{"formula": "orthorhombic YLaTe6", "sg": "Amm2", "xc": "DFT (LDA)", "density of states within about 0.2 eV of the Fermi energy [states/eV per atom]": 0.274}
{"formula": "rhombohedral Zn3Au", "sg": "R-3m", "case": "on the lattice of AuAg3", "xc": "DFT-PBEsol", "remark": "doubtful", "density of states within about 0.2 eV of the Fermi energy [states/eV per atom]": 0.321, "⟨vF⟩ [10⁵ m/s]": 10.50}
{"formula": "ZrTiGeSi3", "sg": "C2", "xc": "AM05", "density of states within about 0.2 eV of the Fermi energy [states/eV per atom]": 0.342}
{"formula": "tetragonal Ni2ThGe2", "sg": "I4/mmm", "case": "+0.75% biaxial strain in the (001) plane", "xc": "DFT (r2SCAN)", "density of states within about 0.2 eV of the Fermi energy [states/eV per atom]": 0.525, "strain energy Es [meV per atom]": 1.437, "mean in-plane stress σ∥ (positive = tensile) [GPa]": 1.733}
{"formula": "hexagonal Hf3C2", "sg": "P63/mmc", "xc": "vdW-DF-C09", "density of states within about 0.2 eV of the Fermi energy [states/eV per atom]": 0.255}
{"formula": "hexagonal MoSiC2", "sg": "P63mc", "case": "+1% biaxial strain in the (10-10) plane", "xc": "AM05", "density of states within about 0.2 eV of the Fermi energy [states/eV per atom]": 0.357}
{"formula": "rhombohedral PbSi3CGe3", "sg": "R3m", "xc": "DFT-PBEsol", "density of states within about 0.2 eV of the Fermi energy [states/eV per atom]": 0.272}
{"formula": "cubic InLa3C", "sg": "Pm-3m", "xc": "DFT-PBEsol", "density of states within about 0.2 eV of the Fermi energy [states/eV per atom]": 0.747, "Hill shear modulus [GPa]": 36.49, "modulus of elasticity (Hill average) [GPa]": 91.10, "C11 [GPa]": 111.4, "C12 [GPa]": 34.74, "C44 [GPa]": 35.32}
{"formula": "beta1-ZnNi", "case": "+3% biaxial strain in the (001) plane", "xc": "DFT-PBEsol", "density of states within about 0.2 eV of the Fermi energy [states/eV per atom]": 0.491, "⟨vF⟩ [10⁵ m/s]": 5.134, "strain energy Es [meV per atom]": 3.756, "mean in-plane stress σ∥ (positive = tensile) [GPa]": 1.029}
{"formula": "SrFeNO2", "sg": "P4/mmm", "xc": "DFT (r2SCAN)", "density of states within about 0.2 eV of the Fermi energy [states/eV per atom]": 0.432, "spin polarization ratio near the Fermi energy [%]": 46.45, "largest on-site spin moment [μ_B]": 2.850}
{"formula": "tetragonal Ta2HfC3", "sg": "I4/mmm", "case": "+1.6% uniaxial strain along [100], other dimensions held", "xc": "DFT-PBE", "density of states within about 0.2 eV of the Fermi energy [states/eV per atom]": 0.297, "strain energy Es [meV per atom]": 4.854, "uniaxial stress (tension positive) [GPa]": 8.196}
{"formula": "hexagonal PdNi3", "sg": "P-6m2", "xc": "DFT-PBE", "density of states within about 0.2 eV of the Fermi energy [states/eV per atom]": 2.129, "⟨vF⟩ [10⁵ m/s]": 1.868, "spin polarization ratio near the Fermi energy [%]": -81.71, "largest on-site spin moment [μ_B]": 0.733, "Drude plasma energy ħω_p averaged over directions [eV]": 5.851, "bare in-plane plasma frequency ωp,ab [eV]": 5.944}